Relaxed structures from a DFT study of a recoiling N atom in BN (F-43m); bonded to 4 B, 184-atom cell at 0 K, 3° from pointing at a bonded neighbour, on a line that passes 0.1 Å from the B atom 1.6 Å ahead

They can include metastable forms, forms that only their symmetry keeps from distorting, and reference structures, such as a clean host or a free molecule. Many lattices were held, and may come from another functional. Learned potentials proposed many of the starting structures, and made any amorphous part.

A supercell after a recoil (92 B and 92 N atoms), relaxed in r2SCAN:
184
Lattice="-9.0221 3.6089 5.4133 1.8044 1.8044 10.8266 0 10.8266 3.6089" pbc="T T T"
B -0.087 1.652 1.674
N -2.798 2.587 2.595
N -0.989 4.387 2.603
B -1.895 1.677 3.494
B -3.702 3.492 3.496
B -0.088 3.483 3.505
B -1.886 5.288 3.509
B -0.065 7.106 3.521
N -4.602 2.594 4.395
N -0.997 2.582 4.406
N -2.798 4.396 4.399
N -4.607 6.193 4.404
N -0.993 6.199 4.405
N -2.82 7.986 4.404
N -1.094 9.737 4.465
B -0.084 1.69 5.299
B -5.513 3.494 5.305
B -1.899 3.488 5.304
B -7.325 5.26 5.323
B -3.705 5.296 5.307
B -0.095 5.294 5.305
B -5.506 7.093 5.314
B -1.903 7.103 5.306
B -3.705 8.9 5.311
B -0.105 8.94 5.272
B -1.89 10.692 5.283
N -2.805 2.591 6.201
N 0.807 2.585 6.208
N -4.6 4.396 6.207
N -0.999 4.392 6.204
N -6.388 6.202 6.217
N -2.8 6.2 6.214
N -4.603 7.999 6.217
N -1.002 7.996 6.217
N -2.816 9.798 6.228
N -4.599 11.609 6.204
N -0.998 11.6 6.208
N -8.133 4.46 6.283
B -7.33 3.512 7.088
B -3.705 3.499 7.107
B -0.101 3.485 7.11
B -5.504 5.296 7.114
B -1.897 5.293 7.106
B -7.3 7.084 7.116
B -3.702 7.101 7.12
B -0.084 7.1 7.09
B -5.518 8.901 7.104
B -1.898 8.903 7.116
B -7.298 10.709 7.108
B -3.709 10.705 7.108
B -0.094 10.714 7.099
B -5.503 12.512 7.103
N -1.02 2.586 7.995
N -6.391 4.405 8.028
N -2.801 4.403 8.012
N 0.798 4.39 8.003
N -8.209 6.203 8.026
N -4.598 6.205 8.021
N -0.987 6.198 8.009
N -6.41 7.999 8.016
N -2.793 8.017 8.045
N 0.861 7.998 7.966
N -8.195 9.8 8.021
N -4.634 9.805 7.999
N -0.99 9.791 8.034
N -6.397 11.602 8.002
N -2.802 11.608 8.016
B 0.035 8.916 8.825
B -5.495 3.507 8.908
B -1.901 3.493 8.911
B -7.309 5.298 8.91
B -3.699 5.307 8.918
B -0.085 5.271 8.914
B -5.521 7.097 8.916
B -1.887 7.085 8.902
B -7.308 8.902 8.919
B -3.771 8.917 8.903
B -5.53 10.719 8.905
B -1.914 10.709 8.929
B -7.324 12.544 8.901
B -3.714 12.526 8.906
N 0.705 2.639 9.747
N -0.747 7.904 9.723
N -8.209 4.393 9.815
N -4.591 4.405 9.82
N -1.011 4.409 9.81
N 0.861 6.146 9.815
N -6.413 6.198 9.822
N -2.792 6.232 9.835
N -8.215 8.001 9.821
N -4.641 8.002 9.82
N -6.42 9.811 9.819
N 0.885 9.81 9.777
N -2.991 9.894 9.802
N -8.209 11.62 9.818
N -0.997 11.594 9.833
N -4.658 11.658 9.806
N -6.417 13.434 9.814
N -1.205 8.787 10.601
B 0.068 10.779 10.647
B -3.693 3.497 10.718
B -0.084 3.455 10.708
B -5.509 5.293 10.721
B -1.892 5.304 10.718
B 0.039 7.008 10.734
B -7.318 7.098 10.721
B -3.77 7.09 10.736
B -5.543 8.91 10.728
B -7.317 10.723 10.713
B -3.817 10.792 10.713
B -5.534 12.549 10.706
B -1.912 12.516 10.723
B -2.464 9.081 10.894
B -0.956 9.714 11.54
N -6.394 4.396 11.615
N -2.79 4.402 11.617
N 0.807 4.379 11.623
N -4.629 6.185 11.627
N -0.985 6.219 11.608
N -6.424 7.998 11.629
N 0.889 7.961 11.63
N -8.215 9.806 11.616
N -4.664 9.826 11.64
N -6.411 11.627 11.609
N -2.862 11.64 11.613
N 0.845 11.623 11.617
N -8.219 13.426 11.615
N -4.611 13.435 11.617
N -2.99 7.99 11.71
B -1.893 3.484 12.513
B -7.288 5.308 12.528
B -3.7 5.293 12.521
B -0.085 5.282 12.526
B -5.535 7.089 12.544
B -1.91 7.117 12.526
B 1.762 7.07 12.539
B -7.323 8.899 12.528
B -5.534 10.723 12.531
B -2.02 10.693 12.509
B -7.292 12.528 12.486
B -3.724 12.535 12.525
B -0.094 12.51 12.535
B 0.071 8.836 12.598
B -3.818 8.9 12.607
N -4.58 4.391 13.409
N -6.414 6.189 13.435
N -2.797 6.205 13.422
N -0.992 8.02 13.413
N -6.415 9.798 13.432
N 0.853 9.803 13.445
N -4.616 11.617 13.429
N -1.021 11.579 13.396
N -6.387 13.425 13.408
N -2.804 13.419 13.423
N -4.661 7.991 13.473
N -2.862 9.8 13.454
B -5.515 5.279 14.35
B -3.717 7.091 14.345
B -1.91 8.91 14.332
B -7.282 10.693 14.319
B -3.727 10.709 14.348
B -0.088 10.721 14.327
B -5.497 12.518 14.321
B -1.902 12.5 14.317
B -7.265 14.329 14.301
B -7.33 7.051 14.365
B -5.538 8.882 14.361
N -4.599 6.19 15.236
N -4.616 9.797 15.245
N -6.391 11.6 15.222
N -2.806 11.606 15.233
N -4.594 13.417 15.224
N -1.005 13.404 15.222
N -6.416 7.972 15.25
B -7.289 8.855 16.144
B -5.5 10.695 16.137
B -7.254 12.505 16.125
B -3.698 12.512 16.13
B -5.488 14.318 16.13
N -6.389 9.782 17.043
N -4.604 11.604 17.029
N -6.385 13.404 17.02
B -7.269 14.346 17.965
N -6.315 15.155 18.77
